Calculated properties

Ag [Fm-3m], isolated 0.71 nm thick (111) slab, slab of 3 atomic layers, ordered O adlayer (6.9 atoms/nm²) on the top surface, 300 K, transport along [1-21]
functional: RPBE on rescaled r²SCAN geometries
remark: not checked against measurements
ballistic conductance per width (Fermi level shifted by -0.2 eV): 4.58 G₀/nm
ballistic conductance per width (Fermi level shifted by -0.1 eV): 4.99 G₀/nm
ballistic conductance per width (Fermi level shifted by +0.1 eV): 5.83 G₀/nm
ballistic conductance per width (Fermi level shifted by +0.2 eV): 5.95 G₀/nm

ZrO2 (monoclinic, P21/c) with anion-site fractions of 1.56% N and 1.56% H, fully relaxed Zr32O62NH supercell
functional: DFT (PBEsol)
remark: not checked against measurements
mean optical permittivity: 5.37

aqueous conversion of [Sc(C2H4NO2)(OH)(H2O)4]⁺ (pentagonal bipyramidal, singlet, ligand bound by 1 amine N and 1 carboxyl O) to [Sc(C2H4NO2)(OH)(H2O)3]⁺ (octahedral, singlet, ligand bound by 1 amine N and 1 carboxyl O), balanced by liquid water; ligand, in any protonation state: glycinate
functional: r²SCAN-D4/SMD//B3LYP-D4 with no outer waters
remark: not checked against measurements
standard Gibbs energy change at 25 °C: -1.5 kJ/mol

a-Ga-Zn-O (cation ratio Ga:Zn = 1:5), O atom (bonded to 1 Ga and 2 Zn; 3.14 Å from the defect) at an O vacancy (charge +2; the missing O was bonded to 1 Ga and 3 Zn; nearest metals Zn at 2.0 Å, Zn at 2.4 Å, Zn at 2.6 Å, Ga at 2.6 Å and Zn at 3.0 Å)
functional: r2SCAN meta-GGA
remark: not checked against measurements; a learned potential made the glass; without the cell's charged background, about 0.2 eV higher per unit of positive charge; with the core hole its sign may differ
initial-state O 1s binding-energy shift (relative to its element's mean in the defect-free film): 0.03 eV
initial-state O 1s binding-energy shift (relative to the same atom without the defect): 0.14 eV

gaseous BCl2(dmp), name: dichloro(3-dimethylaminopropyl)borane
functional: G0W0@ωB97X-D3(BJ)//ωB97X-D3(BJ)
binding energy of occupied level 7 (counted from the highest, with levels of like energy grouped): 12.8 eV
binding energy of occupied level 8 (counted from the highest, with levels of like energy grouped): 12.8 eV
binding energy of occupied level 9 (counted from the highest, with levels of like energy grouped): 13.4 eV
binding energy of occupied level 10 (counted from the highest, with levels of like energy grouped): 14.0 eV
binding energy of occupied level 11 (counted from the highest, with levels of like energy grouped): 14.3 eV
binding energy of occupied level 12 (counted from the highest, with levels of like energy grouped): 15.0 eV

bond scission of adsorbed CHCCHCHCCH that gives CHCCHCHCC* and H* on rhodium (100)
functional: harmonic transition-state theory on r²SCAN+rVV10//rev-vdW-DF2
remark: the same calculation in rev-vdW-DF2 missed its lab check on barriers
log10 of the forward rate constant in s⁻¹ (200 °C): 6.8
log10 of the forward rate constant in s⁻¹ (300 °C): 7.9
log10 of the forward rate constant in s⁻¹ (400 °C): 8.8
log10 of the backward rate constant in s⁻¹ (300 °C, per site at unit coverages): 6.3
log10 of the reaction probability per collision from the gas (300 °C): 0.0

amorphous In-Ga-Zn-O (In:Ga:Zn = 2:1:3), O atom (bonded to 4 Zn; 3.47 Å from the defect) at an O vacancy (charge 0; the missing O was bonded to 1 Ga and 2 Zn; nearest metals Ga at 1.4 Å, Zn at 1.5 Å, Zn at 2.1 Å, Zn at 3.1 Å and In at 3.5 Å)
functional: LAK on r²SCAN geometries
remark: such values missed their lab check; a learned potential made the glass
quadrupole coupling C_Q of ¹⁷O: 3.10 MHz

Langmuir–Hinshelwood reaction of Ta(CH3O)5(NH2)* with H* yielding Ta(CH3O)4(NH2)* and CH3OH* on N-terminated epsilon-TaN(10-11)
functional: harmonic transition-state theory on optB88-vdW//rev-vdW-DF2
remark: the same calculation in rev-vdW-DF2 missed its lab check on barriers
log10 of the forward rate constant in s⁻¹ (200 °C, per site at unit coverages): -5.0
log10 of the forward rate constant in s⁻¹ (300 °C, per site at unit coverages): -1.5
log10 of the forward rate constant in s⁻¹ (400 °C, per site at unit coverages): 1.0

Si(111) with a full monolayer of CH3 in on-top sites, N atom (in N2O; bonded to N, and to C of the surface) of reacted N2O (turned into CH3N2O (with CH3 from the slab, on Si)), 0.87 nm⁻² coverage
functional: HSE06 ΔSCF on r²SCAN+rVV10 geometries
remark: not checked against measurements; other products may be lower; less sure, as electrons probably drifted into a level that the hole pulls down
core-level N 1s binding-energy shift (relative to N bonded to N in gaseous N2O): -4.96 eV

polar orthorhombic HfO2 [Pca21], complex formed by an oxygen monovacancy and substitutional silicon on the hafnium site, charge +1, spin 1/2, on the O site with 4 Hf at a mean 2.18 Å, about C1 symmetry, nucleus: O with 3 Hf at 2.04 to 2.14 Å, 5.08 Å from the atom with the most spin
functional: PBEsol on HSE06 geometries
remark: the electron may be partly the host's own
isotropic ¹⁷O hyperfine coupling a: -9.32 MHz
axial ¹⁷O hyperfine coupling b (A∥ = a + 2b): -1.85 MHz
quadrupole coupling eQVzz/h of ¹⁷O: 1.79 MHz
net spin on the atom (in its Voronoi cell): 0.013 electrons

two-step (AB) thermal ALD of Co on single-crystal Co(0001), A = CoH(PF3)4, B = NH3, doses: 10 Pa for 2 s then 100 Pa for 10 s, with 5 s purges
functional: a mean-field microkinetic model on optB88-vdW//rev-vdW-DF2 (worse than guessing on published processes)
remark: this model missed its lab check; unlimited, CVD-like growth from an endless supply of gas, with solid Co2P favoured; the precursor alone deposits more if its residues can form a compound; not yet steady
net Co growth per cycle (300 °C): 2.4 atoms/nm²
net Co growth per cycle (400 °C): 3.3 atoms/nm²

single Cl atom on free-standing 1H-MoS2 (monolayer), O_S substitutional defect on the upper face, incident from below, resting where it lands
functional: rev-vdW-DF2 on r²SCAN+rVV10 geometries
net spin moment: 1 μB

fluorinated monoclinic HfO2(-111) surface at a F coverage of 18.3 nm⁻², reaction Hf(acac)* + F* + Hacac(g) → Hf(acac)2* + HF(g) at a top Hf atom (originally bonded to 6 F; already out on the surface, 6.3 Å from its lattice site), 1.31 nm² cell of a rebuilt version of the surface
functional: HSE06-D3(BJ)//r²SCAN+rVV10
remark: not checked against measurements; the surface has many rebuilt forms, and lower ones may exist; the surface is metastable, as it has a lower form
reaction energy of the ligand's uptake: -0.82 eV

pristine Cu(111), Al atom (bonded to 3 Cl, and to 3 Cu of the surface) of intact adsorbed Al2Cl6, 1.14 nm⁻² coverage
functional: r²SCAN ΔSCF on r²SCAN+rVV10 geometries
remark: its lab check passed, but had no case like this; partly dissociated, with a bond stretched by over 18%; its calibration, in a metal, may not carry over; at best metastable, as a reacted form is lower
core-level Al 2p3/2 binding energy (from the Fermi level, calibrated to one measured line): 74.09 eV

initially bare Mo(110), then modified (added F: 1.2 per nm²), recoil ejection of F from the surface, kick along the outward normal to the F atom, which has 3 F-Mo bonds to the surface and is outermost, 0.84 nm² cell at 0 K, one trajectory after a recoil of 5.442 eV
functional: r²SCAN molecular dynamics
remark: the fragment may still share charge with the slab where its flight was stopped
magnetic moment within the F's atomic spheres (at 7.44 fs): 0.00 μB
magnetic moment within the F's atomic spheres (at 15.84 fs): 0.00 μB
magnetic moment within the F's atomic spheres (at 24.03 fs): 0.00 μB
magnetic moment within the F's atomic spheres (at 35.73 fs): 0.00 μB
magnetic moment within the F's atomic spheres (at 49.63 fs): 0.38 μB
magnetic moment within the F's atomic spheres (at 62.33 fs): 0.45 μB

polar Pca2₁ phase of HfO2 with 12.5 cat.% Al and compensating vacancies on 3.12% of O sites, (001) film, equibiaxial strain 0%, one SQS realization (Hf28Al4O62), lowest unconstrained path found for polarization switching in 32 f.u.
functional: DFT-LDA
remark: not checked against measurements; a more distorted form of the stress-free polar phase is lower
switching barrier: 6.3 meV per formula unit

wurtzite GaN [P63mc], Sc on Ga's site next to a vacancy of Ga, charge 0, spin 3/2, about Cs symmetry, nucleus: N with 3 Ga at 1.92 to 1.94 Å, with the most spin, mean of 2 alike
functional: r²SCAN on HSE06 geometries
remark: in a test radical the isotropic part was over 25% off the all-electron value
isotropic ¹⁴N hyperfine coupling a: 19.7 MHz
axial ¹⁴N hyperfine coupling b (A∥ = a + 2b): 11.9 MHz

polar Pca2₁ phase of ZrO2 with 6.25 cat.% Nd and compensating vacancies on 1.56% of O sites, (111) film, ε_xx = ε_yy = 0%, single SQS cell (Zr30Nd2O63)
functional: r²SCAN+rVV10
mean bond length of Nd: 2.352 Å

Mg3CdTe4 [P-43m], vanadium (V, which isn't a vacancy) on Cd's site, an ordered alloy
functional: r²SCAN+rVV10 with HSE06 band edges
remark: spin-orbit coupling matters here, and is left out; less sure for a partly filled d or f shell; the host's gap may be too narrow; this method missed its lab check
transition level above valence band (+1/0): 1.20 eV
transition level below conduction band (+1/0): 1.55 eV

cubic Y2O3, complex formed by an yttrium monovacancy and substitutional nitrogen on the oxygen site, charge -3, C1 symmetry, local vibrational mode: the only one found about its light atoms
functional: PBEsol at r²SCAN's lattice
remark: its lab check passed, but had no case like this; may lie within the host's longitudinal optical band
harmonic wavenumber: 607 cm-1

gaseous NbCl5(C2H4), name: pentachloro(ethylene)niobium
functional: ωB97X-D3(BJ)
shortest Nb-Cl distance (center to ligand): 2.230 Å
longest Nb-Cl distance (center to ligand): 2.312 Å
Nb-C distance (center to ligand): 2.938 Å
smallest C2H4-Nb-Cl angle: 78 degrees
largest C2H4-Nb-Cl angle: 180 degrees
smallest Cl-Nb-Cl angle: 89 degrees

antiferrodistortive SrTiO3, hydrogen in an interstitial position, charge +1, C1 but nearly C2v symmetry, atom: the defect's H, with 1 O, 2 Ti and 2 Sr as neighbours
functional: r2SCAN meta-GGA
remark: the perfect host has unstable modes in r2SCAN
on-site force constant (stiffest axis, with all other atoms held): 45.6 eV/Å²
on-site force constant (middle axis, with all other atoms held): 3.31 eV/Å²
on-site force constant (softest axis, with all other atoms held): 1.77 eV/Å²
harmonic zero-point energy with H less that with D: 90 meV

amorphous Al2O3 capacitor with TaN(001) electrodes, O atom (bonded to 3 Al at 1.74 to 1.79 Å; 4.7 Å into the amorphous Al2O3 from the electrode's outer plane) in a stack
functional: PBEsol ΔSCF on r²SCAN geometries
remark: atoms' shifts narrowly missed their lab check; one small model of the interface; the stack has a lower, rebuilt form; the oxide's binding energies are probably too high
core-level O 1s binding energy (from the Fermi level, calibrated to one measured line): 532.96 eV

reaction Ni(dmap)2* → Ni(CH3N(CH3)CH2C(CH3)O)(dmap)* + H* on Al/Ni-terminated NiAl(110) precovered with 4.9 Al(CH3) per nm², 1.64 nm² cell, dmap: 1-dimethylamino-2-propoxide
functional: rev-vdW-DF2
remark: this method puts whole depositions too far uphill; the layer rearranges into a higher form than its reference, and a lower one may exist; an adsorbed state may be short-lived; close to its periodic image, so may depend on the cell's size
reaction energy (each species adsorbed separately): 0.40 eV